Ga₃In₄P₆As in R3m, Si dopant on a P site (site 1 of 6), 1 in 18 by DFT-HSE06 -> theoretical electronic gap between occupied and empty levels 0.000 eV
MoWS₃Se, In dopant on a W site in a sheet, 1 in 6 by DFT-HSE06 -> theoretical electronic gap between occupied and empty levels 0.813 eV, net spin magnetization integrated over the cell 1 Bohr magnetons, maximum spin magnetic moment on a single atom 0.476 Bohr magnetons
Ga₃NP₂ in R3, S dopant on a P site (site 2 of 2), 1 in 8 by OFR2 -> theoretical electronic gap between occupied and empty levels 0.000 eV
Zr3Ge2SiN8 in Imm2, In substituting for Zr (6-fold site), 1 in 6 by HSE03 -> theoretical electronic gap between occupied and empty levels 0.000 eV
MgC2O4 in P21/c, neutral O vacancy (2-fold site), 28-atom cell by revTPSS -> theoretical electronic gap between occupied and empty levels 2.187 eV
BPSe₄ in P222, As dopant on a Se site (site 1 of 2), 1 in 32 by DD-r²SCANH -> theoretical electronic gap between occupied and empty levels 1.459 eV, net spin magnetization integrated over the cell 1 Bohr magnetons, maximum spin magnetic moment on a single atom 0.177 Bohr magnetons
CuKS in P6₃/mmc, neutral S antisite on the Cu site, 24-atom cell by DFT (LDA) -> theoretical electronic gap between occupied and empty levels 0.000 eV
PtSnS₂Te₂ in Pm by optPBE-vdW -> theoretical electronic gap between occupied and empty levels 0.000 eV